Computed values

Ra2Cu(PO4)2 (space group C2/m) was studied in r²SCAN, where its NN P–O separation equals 1.52 Å, its NN Cu–O separation equals 1.95 Å and its NN Ra–O separation equals 2.71 Å.

Na2Pu2O7 (space group C2/m) was studied in r²SCAN, where its NN Pu–O separation equals 1.82 Å and its NN Na–O separation equals 2.29 Å.

Within r2SCAN+rVV10, Y6Ge3TeS2 (space group C2/m) is found to have a NN Y–Ge separation of 2.81 Å, a NN Y–S separation of 2.88 Å and a NN Y–Te separation of 3.03 Å.

Within r²SCAN, CaRh4As12 (space group Im-3) is found to have a NN Rh–As separation of 2.47 Å and a NN Ca–As separation of 3.23 Å.

Within r²SCAN, BaLaRh2N2 (space group P-4m2) is found to have a NN Rh–N separation of 1.91 Å, a NN La–N separation of 2.62 Å and a NN Ba–N separation of 2.90 Å.

Ce2NiN2 (space group I4/mmm) was studied in r²SCAN, where its NN Ni–N separation equals 1.88 Å and its NN Ce–N separation equals 2.33 Å.

C14H20N2O4 (space group C2/c) was studied in r2SCAN+rVV10, where its NN H–N separation equals 1.02 Å, its NN C–H separation equals 1.08 Å, its NN C–O separation equals 1.23 Å and its smallest carbon–carbon separation d_min equals 1.40 Å.

Within r²SCAN, SrZnIO6 (space group P312) is found to have a NN I–O separation of 1.88 Å, a NN Zn–O separation of 2.04 Å and a NN Sr–O separation of 2.53 Å.

Within r²SCAN, CoS (space group P4/m) is found to have a NN Co–S separation of 2.23 Å.

Within r²SCAN, Sr4Mg3Ga2 (space group C2/m) is found to have a NN Mg–Ga separation of 2.88 Å and a NN Sr–Ga separation of 3.30 Å.

TaMnNi (space group Imma) was studied in r²SCAN, where its smallest manganese–manganese separation d_min equals 2.40 Å, its NN Mn–Ni separation equals 2.43 Å and its NN Ta–Ni separation equals 2.82 Å.

Ba3Bi6MgSe13 (space group P2_1/m) was studied in r2SCAN+rVV10, where its NN Bi–Se separation equals 2.70 Å, its NN Mg–Se separation equals 2.80 Å and its NN Ba–Se separation equals 3.28 Å.